Simulation summary

We ran r²SCAN on RhAg₂Zn₃ (Cmmm) and found that its 400–700 nm absorption cross section per volume of a sphere in water in the small-particle limit is 24 μm²/μm³ and its 700–1350 nm absorption cross section per volume of a sphere in water in the small-particle limit is 4.1 μm²/μm³.